compound  system  theory  remark  energy change on dissociation at 0 K [eV]
removal of one neutral hydrogen atom from CH2ClCH2Cl⁺ in vacuum to leave CH2ClCHCl⁺  parent molecule: 1,2-dichloroethane  ωB97M-V//ωB97X-D3(BJ)  not checked against measurements  1.66
gas-phase dissociation ZrCl(NMe2)⁻ → Zr(NMe2)⁻ + Cl  -  ωB97M-V//ωB97X-D3(BJ)  not checked against measurements  5.68
gas-phase dissociation GeMe3Br⁺ → GeMe2Br⁺ + CH3  -  ωB97M-V//ωB97X-D3(BJ)  not checked against measurements  0.76
the gas-phase dissociation WFCl4⁺ → WCl4 + F⁺  -  ωB97M-V//ωB97X-D3(BJ)  not checked against measurements  12.83
the gas-phase dissociation PCl2(SH)⁺ → PCl2 + SH⁺  -  ωB97M-V//ωB97X-D3(BJ)  not checked against measurements  3.78
gas-phase dissociation Ni(iPr-amd)⁺ → Ni⁺ + iPr-amd  iPr-amd: N,N'-diisopropylacetamidinato  ωB97M-V//ωB97X-D3(BJ)  not checked against measurements  4.52
gas-phase dissociation nacnac⁺ (rearranged) → CH3NC(CH3)CHC(CH3)N⁺ (rearranged) + CH3  parent molecule: the neutral radical of the N,N'-dimethyl-2,4-pentanediiminato ligand  ωB97M-V//ωB97X-D3(BJ)  not checked against measurements  4.04
the gas-phase dissociation LaCl2(SMe)⁻ → LaCl(SMe) + Cl⁻  -  ωB97M-V//ωB97X-D3(BJ)  not checked against measurements  3.08